r²SCAN run on Ti5Co3Al2 (space group P4/mmm), (110) surface, 6.1 Å slab (remark: doubtful) finished: density of states N(E) averaged over approximately EF ± 0.2 eV = 0.631 states/eV per atom, spin polarisation near the Fermi level = 11.25 %, max. atomic spin moment ms = 1.492 μB
TASK run on ZrSn4Se10 (space group P-3m1), Vac_Se^{0} center (site 4 of 5), supercell of 45 atoms finished: calculated largest gap near EF = 0.795 eV, calculated occupied-unoccupied gap = 0.795 eV
PBEsol run on BaZnGa (space group P6_3/mmc), (11-20) surface, 6.5 Å slab finished: work function = 3.02 eV
r²SCAN run on SnGe2SiTe4S4 (space group P2) finished: calculated band gap Eg = 1.09 eV